Computed values

compound  space group  theory  volume at 300 K from a machine-learned potential including vibrational effects [Å3/atom]
AsTe  Fm-3m  a learned potential, at 300 K with vibrations, on a structure that the potential relaxed and DFT didn't  25.49